Compound	Space group	Case	Theory	Remark	Result
SnCu2P2 (11-20) surface	#164	thickness t = 7.6 Å	GGA-PBEsol	-	density of states within about 0.2 eV of the Fermi level 0.462 states/eV per atom
Cd2MgS3	#156	substitutional Ga impurity at the Cd site (site 4 of 4), sublattice concentration 1/12	r²SCAN	doubtful	substitution energy 1.13 eV
CuCsF3 (100) surface	#127	thickness t = 6.4 Å	GGA-PBEsol	-	density of states within about 0.2 eV of the Fermi level 0.197 states/eV per atom; spin polarisation near the Fermi level 5.92 %; largest spin moment on one atom 0.158 μB
AlAu5Mg	#123	-	HSE06	-	density of states within about 0.4 eV of the Fermi level 0.249 states/eV per atom
Sn2SiTe2SeS	#8	-	PET-OMat-S (machine-learned potential)	doubtful: the cell and its end members may not have kept one structure	energy of mixing from Sn2SiSe3S and Sn2SiTe3S in the Cm structure 16.02 meV/atom
GaRbBr6	#1	substitutional Te impurity at the Br site (site 3 of 6), sublattice concentration 1/18	GAM	doubtful: it includes the strain energy of another functional's geometry	substitution energy 2.27 eV
Ga2PdHf6 (10-10) surface	#189	thickness t = 6.7 Å	GGA-PBEsol	-	work function 4.16 eV
Pt3Ag7	-	(110) film, about 9 Å thick ({111} on the underlying cubic axes), with Au for the outermost Ag	HSE06	-	work function 5.24 eV
AuRh3Y4	#123	-	r²SCAN+SOC	-	density of states within about 0.4 eV of the Fermi level 0.520 states/eV per atom
LaCoGe3	I4mm	(100) surface, 6.5 Å film	r²SCAN	-	work function 3.99 eV
TaRuCuPt3	R3m	-	HSE06	doubtful: it includes the strain energy of another functional's geometry	formation energy -0.14 eV per atom
CuFe2Zr3 (110) surface	#123	thickness t = 6.6 Å	HSE06	-	work function 3.94 eV